With r²SCAN, we obtain for a (11-22)-oriented surface of Mg<sub>5</sub>Hg<sub>3</sub> intermetallic (P6<sub>3</sub>/mcm) an E<sub>surf</sub> of 0.7 J/m2. Calculations on a (0001)-oriented surface of KN<sub>3</sub>OTaZr<sub>2</sub> (R3m) with PBEsol yield an E<sub>surf</sub> of 0.5 J/m2. Calculations on the (01-15) surface of Sc2Al2C3 (R-3m) with r²SCAN yield an E<sub>surf</sub> of 1.7 J/m2. With PBEsol, we obtain for a (10-1)-oriented surface of aluminum oxide (Al<sub>2</sub>O<sub>3</sub>) (C2/c) an E<sub>surf</sub> of 1.5 J/m2. As measured, Al2O3 (phase not stated) has a mean surface energy of 0.9 J/m². With r²SCAN+rVV10, we obtain for a (10-11)-oriented surface of tungsten telluride (W<sub>3</sub>Te<sub>4</sub>) (R-3) an E<sub>surf</sub> of 0.5 J/m2. Calculations on a (001)-oriented surface of FLuO (P4/nmm) with r²SCAN yield an E<sub>surf</sub> of 1.0 J/m2. Calculations on a (100)-oriented surface of silver tantalum telluride (Ag<sub>3</sub>TaTe<sub>4</sub>) (P-43m) with r²SCAN yield an E<sub>surf</sub> of 0.3 J/m2. With r²SCAN, we obtain for a (301)-oriented surface of magnesium molybdenum silicide (MgMo<sub>2</sub>Si<sub>2</sub>) (P4/mbm) an E<sub>surf</sub> of 2.3 J/m2. Calculations on a (001)-oriented surface of strontium lanthanum iridium oxide (SrLa<sub>2</sub>IrO<sub>6</sub>) (P2<sub>1</sub>/c) with r²SCAN (remark: perhaps lowered by a distortion) yield an E<sub>surf</sub> of 1.0 J/m2. With r²SCAN+rVV10, we obtain for a (101)-oriented surface of potassium aluminum telluride (KAlTe<sub>2</sub>) (I-42d) an E<sub>surf</sub> of 0.4 J/m2. With r²SCAN, we obtain for the (100) surface of LaAgPb2 (P4/mmm) an E<sub>surf</sub> of 0.7 J/m2. Calculations on a (3-2-15)-oriented surface of B<sub>4</sub>Bi<sub>3</sub>Br<sub>5</sub> (R3) with r²SCAN+rVV10 (remark: perhaps lowered by a distortion) yield an E<sub>surf</sub> of 0.3 J/m2. Calculations on a (01-15)-oriented surface of Sc<sub>2</sub>HfTaRu<sub>4</sub> intermetallic (R-3m) with r²SCAN yield an E<sub>surf</sub> of 2.6 J/m2. With r²SCAN, we obtain for a (0001)-oriented surface of lead zirconium nitride (Pb<sub>6</sub>Zr<sub>15</sub>N<sub>10</sub>) (P-3m1) an E<sub>surf</sub> of 0.1 J/m2. With r²SCAN, we obtain for a (001)-oriented surface of Fe<sub>9</sub>Ga intermetallic (P4/m) an E<sub>surf</sub> of 2.3 J/m2. Calculations on a (0001)-oriented surface of Mo<sub>8</sub>Nb<sub>12</sub>Pd<sub>7</sub>S<sub>32</sub>Sc<sub>2</sub>Se<sub>8</sub> (R3m) with r²SCAN yield an E<sub>surf</sub> of 0.0 J/m2.